DFT results

We ran RPBE//rev-vdW-DF2 on the dissociation of adsorbed N2H4 into NH2NH* and H* on Ru(10-15) bearing 2.2 trimethylenemethane per nm² (1.35 nm² cell, tmm: trimethylenemethane) (remark: the layer rearranges into a lower form than its reference; the layer has a lower arrangement that the search missed; counts from the reactant's rearranged layer; the search may have missed a lower arrangement of the layer) and found that its activation energy (Ea) relative to the adsorbed reactant state is 0.72 eV and its activation barrier for the back reaction starting from separately adsorbed products is 1.01 eV.

We ran optB88-vdW//rev-vdW-DF2 on the reaction NH3* → NH2* + H* on Rh(111) precovered with 9.9 CO per nm² (1.01 nm² cell) (remark: the same calculation in rev-vdW-DF2 missed its lab check on clean surfaces' barriers) and found that its activation energy (Ea) relative to the adsorbed reactant state is 2.02 eV, its activation barrier for the back reaction starting from separately adsorbed products is 0.94 eV, its transition-state energy relative to the gas-phase reactant is 0.48 eV and its change in apparent activation energy relative to the clean surface, both measured from the gas phase is 0.19 eV.

When the reaction HCHO* → CH2* + O* on Ir(111) precovered with 2.9 CH2CHCH2 per nm² (1.03 nm² cell) is calculated with RPBE//rev-vdW-DF2, the activation energy (Ea) relative to the adsorbed reactant state is 1.08 eV, the activation barrier for the back reaction starting from separately adsorbed products is 1.30 eV and the change in apparent activation energy relative to the clean surface, both measured from the gas phase is 0.45 eV.